{"formula": "Zr₆Pd₂Hg", "sg": "I4/mmm, #139", "xc": "DFT (r2SCAN)", "shear modulus μ [GPa]": 46, "Young's modulus [GPa]": 124}
{"formula": "KBF₄", "sg": "Ia3̄d, #230", "xc": "DFT (r2SCAN)", "shear modulus μ [GPa]": 8, "Young's modulus [GPa]": 20}